Formula; Symmetry; Case; Functional; Result
CaIn2Si2; P2; substitutional As on the Si site (5-fold site), 1-in-12 replacement; GGA-PBEsol; substitution energy -0.8 eV
GaCCl; P-3m1; -; DFT-LDA; formation enthalpy -0.2 eV atom⁻¹